First-principles data

Compound	Case	Theory	Remark	Franck–Condon relaxation energy in charge state +2 after a vertical transition from charge state +1 [eV]	S_HR in charge state +2, from the geometry of charge state +1
zinc oxide (ZnO)	nitrogen at an interstitial site, net spin 1 μB at charge +2 and 2 μB at charge +1, in a metastable form at charge +2	DD-r2SCAN	one charge is never the lowest (negative U); from an extrapolated curve; such values missed their lab check	1.17	43